First-principles data

r2SCAN+rVV10 gives Cu6 Ni1 Sc2 (C2/m, no. 12) a calculated band gap of 0.00 eV. HSE06 hybrid DFT gives the Cr1 Mo2 N4 V1 (11-20) surface (P3m1, no. 156) (5.5 Å thick film) a calculated band gap of 0.00 eV.